Calculations on cubic Ba₂NbO₆Tl [Fm-3m, #225] with G₀W₀@r2SCAN, before the exciton yield a calculated G0W0 band gap without excitonic effects of 4.01 eV.

With G₀W₀@r2SCAN, before the exciton, we obtain for CdZn(SCN)4 [I-4] a calculated G0W0 band gap without excitonic effects of 5.81 eV.

Calculations on PbBrCl3 [C2/m] with G₀W₀@r2SCAN, before the exciton yield a calculated G0W0 band gap without excitonic effects of 4.26 eV.

Calculations on cubic BeCsO₄V [F-43m, #216] with G₀W₀@r2SCAN, before the exciton yield a calculated G0W0 band gap without excitonic effects of 5.96 eV.